DFT results

| compound | symmetry | functional | result |
|---|---|---|---|
| tetragonal NiAs2O4 | P4_2/mbc | r2SCAN+U | density 4.70 g/cm³; energy above competing phases -39 meV/atom |
| tetragonal WTiCu4Li2Te8 | I-4m2 | r2SCAN meta-GGA | density 5.49 g/cm³; energy above competing phases 23 meV/atom; cohesive energy 3.53 eV/atom |
| rhombohedral Ho-Mg-Ga-Al compound Ho2Mg3Ga6Al9 | R-3m | r2SCAN meta-GGA | density 4.92 g/cm³; energy above competing phases 66 meV/atom; states at Fermi level 0.34 per eV per atom |
| orthorhombic tantalum nitride (Ta3N) | Immm | rev-vdW-DF2 | density 15.73 g/cm³; energy above competing phases 114 meV/atom; states at Fermi level 0.81 per eV per atom |
| ZnIn5Sn2O12 | I212121 | r2SCAN meta-GGA | density 6.88 g/cm³; energy above competing phases 45 meV/atom; cohesive energy 4.47 eV/atom; states at Fermi level 0.05 per eV per atom |
| hexagonal Cu-Ga compound CuGa | P-6m2 | r2SCAN+rVV10 | density 8.28 g/cm³; energy above competing phases 100 meV/atom; cohesive energy 3.60 eV/atom; states at Fermi level 0.22 per eV per atom |
| CaHf5TiTaCo7Sb7As | R3m | r2SCAN meta-GGA | density 9.64 g/cm³; energy above competing phases 15 meV/atom; cohesive energy 5.05 eV/atom |
| orthorhombic scandium titanium nitride (Sc2Ti3N4) | Immm | r2SCAN meta-GGA | density 4.72 g/cm³; energy above competing phases 70 meV/atom; cohesive energy 6.41 eV/atom; states at Fermi level 0.41 per eV per atom |